{"compound": "fourfold-coordinated vacancy next to Sn and Sc in polar HfO2 at Δμ(O) = −3 eV", "method": "VASP (HSE06 single points, Freysoldt)", "depth of the first electron [eV]": 2.74, "optical depth of the first electron [eV]": 4.31, "correlation energy U [eV]": -0.381}